First-principles data

At the HSE06 on r2SCAN geometries level, an In atom (bonded to 5 O; 3.23 Å from the defect) at an O vacancy holding two H (charge 0; as two H on metals; the missing O was bonded to 2 In and 2 Ga; nearest metals Ga at 1.8 Å, In at 2.1 Å, Ga at 2.4 Å, In at 2.5 Å and In at 3.6 Å) in a-InGaZnO₄ obtained at a quenching rate of 270 K ps⁻¹ (remark: such values missed their lab check, which had only other elements; a learned potential made the glass; the sign means little, as η is near 1) shows a C_Q(¹¹⁵In) of -251 MHz. According to LAK on r2SCAN geometries, an In atom (bonded to 5 O at 2.06 to 2.27 Å) in non-crystalline In-Ga oxide of metal composition In:Ga = 2:1 (non-defective cell, melt-quench realization 1) (remark: such values missed their lab check, which had only other elements; a learned potential made the glass) has a C_Q(¹¹⁵In) of -269 MHz. According to LAK on r2SCAN geometries, an In atom (bonded to 5 O; 3.50 Å from the defect) at an O vacancy (charge +2; the missing O was bonded to 2 In and 1 Zn; nearest metals Zn at 2.0 Å, In at 2.4 Å, In at 2.5 Å, In at 3.4 Å and In at 3.5 Å) in non-crystalline In–Ga–Zn oxide with [In]:[Ga]:[Zn] = 5:1:3 (remark: such values missed their lab check, which had only other elements; a learned potential made the glass) has a C_Q(¹¹⁵In) of -297 MHz. At the r2SCAN with semicore states level, an In atom (bonded to 6 O at 2.12 to 2.40 Å) in In₂O₃ (amorphous) (non-defective cell, melt-quench realization 1) (remark: such values missed their lab check, which had only other elements; a learned potential made the glass) shows a C_Q(¹¹⁵In) of -185 MHz.